Cu (Fm-3m), solute Mo on the (111) surface, unreconstructed, with the B step (close-packed, with a triangular microfacet), on the vicinal (332) surface with terraces 11.7 Å wide, one Mo per 7.6 Å of step, with Mo as an adatom on the terrace, in an fcc hollow
functional: DFT (PBEsol)
remark: not checked against measurements; on a coarse k-mesh
energy above the most favorable adatom position on the terrace: 0.03 eV

Ru (P63/mmc, No. 194), Au solute atom at the (0001) surface, unreconstructed, with the A step (close-packed, with a square microfacet), on the vicinal (01-19) surface with terraces 10.5 Å wide on average, between A and B steps in turn, one Au per 8.1 Å of step, with Au as an adatom on the terrace, in an hcp hollow
functional: DFT (PBEsol)
remark: not checked against measurements; on a coarse k-mesh
energy above the most favorable adatom position on the terrace: 0.01 eV